crystal & symmetry & theory & calculated bandgap [eV] \\
\hline
cubic RhNaFr₂F₆ & Fm-3m & DFT-HSE06 & 4.35 \\